First-principles data

With r2SCAN, we obtain for ScCdInO4 (R3m) a hole mass (harmonic mean over directions) of 2.137 m_e.
With LDA, we obtain for LiZn2InTe4 (lithium zinc indium telluride) (I-42m, #121) (at 0.5 GPa) a hole mass (harmonic mean over directions) of 0.247 m_e.
Calculations on SSeZr (P3m1, #156) with vdW-DF2 yield a hole mass (harmonic mean over directions) of 0.358 m_e.
With WC, we obtain for ordered Mg2Ge0.5Si0.5O4 (P3m1, #156) (+1.6% uniaxial strain along [0001], other dimensions held) a hole mass (harmonic mean over directions) of 3.926 m_e.
Calculations on ordered Ga0.25Al0.75P0.75As0.25 (Cm, #8) with PBEsol yield a hole mass (harmonic mean over directions) of 0.273 m_e.
Calculations on ordered Hf0.4Zr0.6O2 (R-3m, #166) (-3% uniaxial strain along [0001], other dimensions held) with PBE yield a hole mass (harmonic mean over directions) of 0.715 m_e, an energy relative to the unstrained cell of 11.39 meV/atom and a uniaxial stress, positive in tension of -10.80 GPa.
Calculations on TiWO5 (titanium tungsten oxide) (I4mm, #107) with PBE (remark: doubtful) yield a hole mass (harmonic mean over directions) of 1.425 m_e.
With LDA, we obtain for PbBi2TiO6 (lead bismuth titanium oxide) (R32, #155) (at 6 GPa) a hole mass (harmonic mean over directions) of 0.680 m_e.
With PBE, we obtain for PbCdTe2 (lead cadmium telluride) (R3m, #160) a hole mass (harmonic mean over directions) of 0.574 m_e.
With PBE, we obtain for LaScAl2O6 (lanthanum scandium aluminum oxide) (R32, #155) a hole mass (harmonic mean over directions) of 1.010 m_e.
Calculations on Ba3HfTi2O9 (barium hafnium titanium oxide) (Pmm2, #25) (+1.6% uniaxial strain along [010], other dimensions held) with PBEsol (remark: doubtful) yield a hole mass (harmonic mean over directions) of 1.213 m_e.
Calculations on ordered Cd0.5Zn0.5SnO3 (R3, #146) with LDA yield a hole mass (harmonic mean over directions) of 2.674 m_e.
Calculations on O4PSc (I-4, #82) with r2SCAN (remark: doubtful) yield a hole mass (harmonic mean over directions) of 2.075 m_e.
With vdW-DF-cx, we obtain for Sr2ZrSnO6 (strontium zirconium tin oxide) (I4/m, #87) (remark: doubtful) a hole mass (harmonic mean over directions) of 2.342 m_e.
Calculations on InGaAlN3 (indium gallium aluminum nitride) (P3m1, #156) with r2SCAN yield a hole mass (harmonic mean over directions) of 0.582 m_e.
Calculations on shcherbinaite (O5V2) (+3% biaxial strain in the (100) plane) with r2SCAN yield a hole mass (harmonic mean over directions) of 3.367 m_e, an energy relative to the unstrained cell of 7.150 meV/atom and a mean in-plane stress, positive in tension of 3.028 GPa.